First-principles data

Within DFT (r2SCAN), TiTa5Nb6 in Immm is found to have a Ti 3d projected DOS at the Fermi level (states/eV per Ti atom) of 1.86, a Ta 5d projected DOS at the Fermi level (states/eV per Ta atom) of 1.13 and a Nb 4d projected DOS at the Fermi level (states/eV per Nb atom) of 1.25.
monoclinic C$_4$H$_{12}$N$_6$NiS$_2$ in #14 was studied in r²SCAN+rVV10 shifted to the HSE06 gap, where its index of refraction along b at a wavelength of 589 nm equals 1.78, its 589 nm refractive index for polarization 12° off the c-axis equals 1.83 and its n(589 nm) at 19° from the a axis equals 1.95.
Within r²SCAN+rVV10, CsRb3In2Br6 in C2/m is found to have an effective mass of electrons of 0.62 m0.
Within hybrid DFT (HSE06), tetragonal Ce$_2$SbO$_2$ in #139 is found to have a maximum absolute site-projected moment within Ce spheres of 0.85 Bohr magnetons and a maximum absolute site-projected moment within Sb spheres of 0.13 Bohr magnetons.
Within DFT (r2SCAN), monoclinic Pd$_3$AuBi in #11 is found to have a maximum ρλ over the transport axes of 16.8 ×10⁻¹⁶ Ω m².
Within DFT (r2SCAN), Sr3YAg4 in P4/mmm is found to have an ω$_p$ of 4.68 eV, an rms Fermi velocity ⟨v_F²⟩^(1/2) of 5.39 ×10⁵ m/s, a ρ$_{0λ}$ product of 13.1 ×10⁻¹⁶ Ω m², a smallest principal plasma frequency of 4.27 eV, a maximum plasma frequency of 4.87 eV and a ρ$_{0λ}$ along the best axis of 12.1 ×10⁻¹⁶ Ω m².
triclinic C$_{12}$H$_{22}$Br$_2$MgN$_{10}$O$_6$ in #2 was studied in r²SCAN+rVV10, where its distance between the nearest oxygen and hydrogen atoms equals 0.97 Å, its distance between the nearest nitrogen and hydrogen atoms equals 1.04 Å, its distance between the nearest carbon and hydrogen atoms equals 1.08 Å, its nearest-neighbour N–N distance equals 1.31 Å, its distance between the nearest carbon and nitrogen atoms equals 1.33 Å and its nearest-neighbour C–C distance equals 1.38 Å.
monoclinic Sr$_2$Rh$_2$Sn$_3$ in #12 was studied in DFT (r2SCAN), where its average atomic basin volume of strontium from Bader analysis equals 20.2 Å³, its average atomic basin volume of rhodium from Bader analysis equals 25.0 Å³ and its average atomic basin volume of tin from Bader analysis equals 27.1 Å³.
cubic MgCu$_2$Zn in #225 was studied in DFT (r2SCAN), where its reflectance trough wavelength equals 520 nm and its reflectivity at the dip wavelength equals 34 %.
Within DFT (r2SCAN), Ca2GaSbO6 in P21/c is found to have a cell volume per atom of 11 Å³ per atom.
Within r²SCAN+U, monoclinic Fe$_2$Te$_4$O$_{11}$ in #14 is found to have an electron density-of-states effective mass of 21 m0, a conduction band effective density of states N$_c$ at 300 K of 2.4e+21 per cm³, an energy separation to the next conduction band of the same spin of 0.00 eV, a hole effective mass m$_p$* of 3.1 m0, a valence-band density-of-states effective mass of 7.0 m0 and an effective valence band density of states (300 K) of 4.7e+20 per cm³.
rhombohedral Ca$_2$NdBiO$_6$ in #146 was studied in r²SCAN shifted to the HSE06 gap (remark: 4f levels left out), where its photon energy hν at the 1 per micron onset of direct absorption equals 3.90 eV, its theoretical onset–gap separation (E$_{onset}$ − E$_{gap}$) equals 0.23 eV, its photon energy hν at the 10 per micron onset of direct absorption equals 4.00 eV, its absorption coefficient at 589 nm from direct transitions equals 0.00 per μm and its ideal solar conversion efficiency of a 0.5 micron thick PV cell without phonon-assisted absorption equals 0.1 %.